r²SCAN+rVV10 predicts that tetragonal CaGaBi<sub>2</sub> in P4/mmm has a permittivity at 633 nm (ε1) of -21 and a permittivity at 633 nm (ε2) of 19.